| compound | system | theory | remark | work function with the adsorbate [eV] |
|---|---|---|---|---|
| clean TiN(100) | intact adsorbed COS, coverage 0.86 per nm² | r2SCAN on r2SCAN+rVV10 geometries | - | 3.66 |
| bare Co(0001) slab | reacted SOCl2 (split into S (on Co), O (on Co) and 2 × Cl (on Co)), coverage 1.19 per nm² | r2SCAN on r2SCAN+rVV10 geometries | other products may be lower | 5.32 |
| clean C54-TiSi$_{2}$(001) slab | reacted W(CO)6 (split into C6O5W (on Si and Ti) and O (on Si and Ti)), coverage 0.64 per nm² | r2SCAN on r2SCAN+rVV10 geometries | the thin slab distorts; the surface is metastable, as it has a lower form; other products may be lower | 4.35 |
| bare Cu(100) slab | intact adsorbed acetic acid, coverage 0.99 per nm² | r2SCAN on r2SCAN+rVV10 geometries | - | 3.68 |
| bare Pd(111) slab | intact adsorbed acetylacetone (enol), coverage 0.95 per nm² | r2SCAN on r2SCAN+rVV10 geometries | - | 4.49 |
| Ru(0001) with one fcc-bound H atom per top-layer Ru atom | intact adsorbed SiH2(NHtBu)2, coverage 0.63 per nm² | r2SCAN on r2SCAN+rVV10 geometries | at best metastable, as a reacted form is lower | 4.19 |